Task: estimate the r2SCAN meta-GGA result for C7H6ClNO2 [P-1, triclinic] (pressure: 3 GPa).
Answer: hole effective mass (harmonic mean over directions) 3.063 m_e

Q: What does TM give for NbNi7 [Fm-3m, cubic] (remark: doubtful)?
A: The mean atomic volume is 11.2 A^3/atom.

Q: What does HSE06 hybrid DFT give for BeMg3SeTe3 [Amm2]?
A: The mean atomic volume is 28.8 A^3/atom.

Task: estimate the r2SCAN+rVV10 result for Fe3PbTe2 [P63/mmc] (on the lattice of Fe3GeTe2) (remark: doubtful: a control may not isolate what it is meant to, or may not be quite as described).
Answer: isotropic shear modulus μ (Hill approximation) 19.65 GPa, isotropic Young's modulus in the Voigt–Reuss–Hill (VRH) scheme 54.45 GPa and C44 6.86 GPa

Q: What does WC give for NbTa5 [P-3m1, trigonal] (+1.5% [0001] uniaxial strain)?
A: The calculated band gap is 0.00 eV.

Q: What does LDA (VWN) give for CsS2Tm [R-3m, rhombohedral] ((0001) in-plane biaxial strain of -1%)?
A: The largest on-site spin moment is 1.631 μ_B.

Task: estimate the DFT-LDA result for MnP-type TeZr (pressure: 3 GPa).
Answer: calculated band gap 0.00 eV

Q: What does DFT (PBEsol) give for Al2AsInNP [Pm, monoclinic]?
A: The mean atomic volume is 19.3 A^3/atom.